First-principles data

RhNiZnGa in F-43m, (110) biaxial strain, ε = +1.2% | OFR2 | density of states N(E) averaged over approximately E_F ± 0.2 eV: 0.502 states/eV per atom | avg. Fermi velocity v_F: 4.535 10⁵ m/s | strain energy per atom: 2.203 meV per atom | average in-plane normal stress (+ tensile, − compressive): 2.962 GPa
Sr2PtCoSi2 in P-4m2, +1.6% biaxial strain in the (001) plane | WC | density of states N(E) averaged over approximately E_F ± 0.2 eV: 0.671 states/eV per atom
PdNb2Se6, two-dimensional crystal, in the unit cell of PdNb2S6 | r2SCAN | density of states N(E) averaged over approximately E_F ± 0.2 eV: 0.193 states/eV per atom
Zr4Mo3 in C2/m | PBEsol | density of states N(E) averaged over approximately E_F ± 0.2 eV: 1.180 states/eV per atom